W2Cu4BiTlO12 (space group P212121, orthorhombic) / r2SCAN+U / calculated E_gap: 1.80 eV